DFT results

Calculations on a surface W atom (bonded to 2 O and 10 W, and to O of the adsorbate; 1.1 Å below the adsorbate-free surface's top heavy atom) beside the adsorbed product of the step MeOH → OMe* + H* (MeOH dissociates at a bond to H) on W(110)-(2×1) with 0.5 ML of O in threefold hollow sites (θ = 0.88 nm⁻²) with r2SCAN on r2SCAN+rVV10 geometries (remark: the product may have lower forms) yield a net Bader charge of the tungsten atom in the ground state of 0.84 e and a Bader charge of W with the core hole (hole charge included) of 0.30 e.